Calculated properties

| Compound | Space group | Method | Mean Bi NN distance [Å] |
|---|---|---|---|
| Sr2AlGeBi | P21/m | DFT-r2SCAN | 2.878 |